Calculated properties

r2SCAN+rVV10 gives a surface Al atom (bonded to 3 N, and to Cl of the adsorbate; 1.9 Å below the adsorbate-free surface's top heavy atom) beside reacted SiH2Cl2 (split into ClH2Si (on Al and F) and Cl (on Al)) on (0001)-oriented AlN with three-quarters of a monolayer of fluorine atoms, referenced to the topmost aluminum layer (adsorbed at an areal density of 1.00/nm²) (remark: the slab has an unscreened polarization field; other products may be lower) a shortest Al–N bond of 1.85 angstrom, a longest Al–N bond length of 1.87 angstrom and a substrate–adsorbate bond distance d(Al–Cl) of 2.42 angstrom.